Simulation summary

At the r²SCAN+rVV10 level, ZrTaTe6 (P-1) shows a magnetic moment of 0.00 μB per atom.
According to r²SCAN+rVV10, BiAs (Fm-3m) has a magnetic moment of 0.00 μB per atom.
At the r²SCAN+rVV10 level, SnP2N4 (Cm) shows a magnetic moment of 0.00 μB per atom.
According to r²SCAN+rVV10, BSeBr (Pnma) has a magnetic moment of 0.00 μB per atom.
At the r²SCAN level, PrRe2C2 (Fddd) (remark: 4f moments left out) shows a magnetic moment of 0.00 μB per atom.
At the r²SCAN level, LiVIrIn (F-43m) shows a magnetic moment of 0.00 μB per atom.
According to r²SCAN+rVV10, ZnAl2GeP4 (Pmn2_1) has a magnetic moment of 0.00 μB per atom.
At the r²SCAN+U level, LuTiO3 (Pnma) shows a magnetic moment of 0.20 μB per atom.
According to r²SCAN+D3, BeCH4Br2 (Aem2) has a magnetic moment of 0.00 μB per atom.
According to r²SCAN, LuZn2Ga2 (I4/mmm) has a magnetic moment of 0.00 μB per atom.
According to rev-vdW-DF2, ordered GeTe0.5S0.5 (Cm) has a magnetic moment of 0.00 μB per atom.
According to r²SCAN, RhBe (P2_13) has a magnetic moment of 0.00 μB per atom.
At the r²SCAN level, AlBr2O4(ClO2) (C2) shows a magnetic moment of 0.00 μB per atom.
At the r²SCAN+rVV10 level, cesium hydrosulfide (P4/nmm) shows a magnetic moment of 0.00 μB per atom.
According to DFT-LDA, copper dialuminide (Pnma) has a magnetic moment of 0.00 μB per atom.
At the r²SCAN+D4 level, GaSe2 (P2_1) shows a magnetic moment of 0.00 μB per atom.
At the r²SCAN+rVV10 level, CsLiTe (Pmma) shows a magnetic moment of 0.00 μB per atom.
At the optB86b-vdW level, cadmium sulphide (P3m1) shows a magnetic moment of 0.00 μB per atom.
According to r²SCAN, lutetium borate (P6_3/mmc) has a magnetic moment of 0.00 μB per atom.
At the GGA-PBEsol level, CoNiBe2 (Fm-3m) shows a magnetic moment of 0.00 μB per atom.
At the GGA-PBEsol level, BaAlO(BO3) (P3) shows a magnetic moment of 0.00 μB per atom.
At the r²SCAN level, Ti3NbAs2 (Immm) shows a magnetic moment of 0.00 μB per atom.
At the r²SCAN+rVV10 level, gold(I) chloride (P4_2/ncm) shows a magnetic moment of 0.00 μB per atom.
According to r²SCAN, LiAuGe (F-43m) has a magnetic moment of 0.00 μB per atom.
According to r²SCAN, ordered BaGa1.5Al0.5 (Cm) has a magnetic moment of 0.00 μB per atom.
According to r²SCAN+rVV10, Ba2OIF (Cmme) has a magnetic moment of 0.00 μB per atom.
At the r²SCAN level, PdGa2 (Fm-3m) shows a magnetic moment of 0.00 μB per atom.
According to r²SCAN+rVV10, LuHCl (R-3m) has a magnetic moment of 0.00 μB per atom.
At the r²SCAN level, SrYbIn4 (P-6m2) shows a magnetic moment of 0.00 μB per atom.
According to r²SCAN, Rb3KPd2O4 (C2) has a magnetic moment of 0.00 μB per atom.
According to r²SCAN+rVV10, indium(I) bromide (I4_1/amd) has a magnetic moment of 0.00 μB per atom.
At the GGA-PBEsol level, LiCu4Al (F-43m) shows a magnetic moment of 0.00 μB per atom.